CeTi<sub>2</sub>B<sub>2</sub> (I4/mmm, No. 139) | revTPSS (remark: doubtful: it includes the strain energy of another functional's geometry) | formation energy -0.28 eV per atom
HgMg2Zn2SeTe4 (Cm) | PET-OMat-S+D3(BJ) (machine-learned potential) | formation energy -0.53 eV per atom
Y<sub>4</sub>PtTe<sub>3</sub> (Cmmm, No. 65) | r2SCAN+rVV10 (remark: doubtful: it includes the strain energy of another functional's geometry) | formation energy -1.53 eV per atom
Cd<sub>2</sub>GeSe<sub>4</sub> (I-4, No. 82) | MS1 (remark: doubtful: it includes the strain energy of another functional's geometry) | formation energy -0.46 eV per atom
Au4AgSb (C2/m) | GGA-PBEsol | formation energy 0.01 eV per atom
Ge<sub>2</sub>SnSSe<sub>2</sub> (Imm2, No. 44) | LAK (remark: doubtful: it includes the strain energy of another functional's geometry) | formation energy -0.16 eV per atom
Pd4Ag2ZnHg (P4/mmm) | HSE06 hybrid DFT | formation energy -0.35 eV per atom
Ta<sub>2</sub>NbIr<sub>3</sub>Ga<sub>3</sub> (Ama2, No. 40) | r2SCAN meta-GGA | formation energy -0.63 eV per atom